Computed values

## bare Al(111) surface, ordered monolayer of the thiol C18H38S (R-SH → RS* + ½ H2, R = octadecyl), 4.15 × 10¹⁴ molecules/cm², 2 per cell
rev-vdW-DF2 results
remark: not checked against measurements
work function of the uncoated surface: 4.25 eV

## bare Pt(111) surface, ordered monolayer of the carboxylic acid C13H10O2 (R-COOH → RCOO* + ½ H2, R = biphenyl-4-yl), 5 × 10¹⁴ molecules/cm², 2 per cell
optB88-vdW on rev-vdW-DF2 geometries results
remark: not checked against measurements; noisy by about 0.05 eV
work function of the uncoated surface: 6.00 eV

## bare Ir(111), ordered monolayer of the thiol C12H10S (R-SH → RS* + ½ H2, R = biphenyl-4-yl), 3.93 molecules per nm², 2 per cell
BEEF-vdW on rev-vdW-DF2 geometries results
remark: not checked against measurements
work function of the uncoated surface: 5.73 eV